DFT results

Compound & System & Method & Remark & Result \\
\hline
wurtzite ZnO with substitutional Na on 8.33% of cations, charge-compensated by O vacancies on 4.17% of the O sublattice & zero stress, one Zn₄₄Na₄O₄₆ special quasirandom structure (SQS), single-domain & r2SCAN+rVV10 & not checked against measurements & piezoelectric constant e33 1.21 C/m2; piezoelectric constant e31 -0.57 C/m2; piezoelectric constant e15 -0.48 C/m2; thin-film piezoelectric stress constant e31,f (clamped) -1.20 C/m2 \\
polar orthorhombic (Pca21) ZrO₂ with 12.5% Ce on the cation sites, the dopants filling adjacent cation planes in turn, normal to the a axis & fully relaxed Zr₂₈Ce₄O₆₄ supercell, single-domain, x_1 along the long axis and x_3 along P, with P referenced to fluorite & r2SCAN meta-GGA & not checked against measurements & piezoelectric constant e33 -1.85 C/m2; piezoelectric constant e31 -1.88 C/m2; piezoelectric constant e32 -2.06 C/m2; piezoelectric constant e15 -0.25 C/m2; piezoelectric constant e24 0.72 C/m2 \\
polar orthorhombic (Pca21) ZrO2 with Sr on 6.25% of the cation sites and Ta on 12.5% of the cation sites & stress-free, one quasi-random Zr26Ta4Sr2O64 cell, single domain, axis 1 the long one and 3 along the polarization as counted from fluorite & r2SCAN meta-GGA & not checked against measurements & piezoelectric constant e33 -1.47 C/m2; piezoelectric constant e31 -2.84 C/m2; piezoelectric constant e32 -2.32 C/m2; piezoelectric constant e15 -0.28 C/m2; piezoelectric constant e24 0.95 C/m2 \\
Ba- and Ta-codoped o-ZrO₂ (Pca2₁), Ba at 6.25% and Ta at 12.5% of the cation sublattice & unstressed, one Zr₂₆Ta₄Ba₂O₆₄ special quasi-random structure, single-domain, long axis labelled 1, positive 3 along the polarization relative to the fluorite parent phase & r2SCAN meta-GGA & not checked against measurements & piezoelectric constant e33 -1.86 C/m2; piezoelectric constant e31 -3.15 C/m2; piezoelectric constant e32 -2.64 C/m2; piezoelectric constant e15 -0.46 C/m2; piezoelectric constant e24 0.51 C/m2 \\
aluminum- and gadolinium-doped Pca2_1 HfO₂ with the two dopants on 6.25% and 6.25% of the cation sites respectively and 3.12% of the O sites vacant for charge compensation & unstressed, one Hf₂₈Al₂Gd₂O₆₂ special quasi-random structure, single-domain, long axis labelled 1, positive 3 along the polarization relative to the fluorite parent phase & r2SCAN+rVV10 & not checked against measurements; the polar phase is strongly distorted; functionals disagree widely & piezoelectric constant e33 -0.39 C/m2 \\
Y- and V-codoped o-HfO₂ (Pca2₁), Y at 3.12% and V at 3.12% of the cation sublattice & unstressed, one Hf₃₀YVO₆₄ special quasi-random structure, single-domain, long axis labelled 1, positive 3 along the polarization relative to the fluorite parent phase & r2SCAN meta-GGA & not checked against measurements & piezoelectric constant e33 -1.53 C/m2; piezoelectric constant e31 -2.60 C/m2; piezoelectric constant e32 -1.72 C/m2; piezoelectric constant e15 -0.52 C/m2; piezoelectric constant e24 0.59 C/m2 \\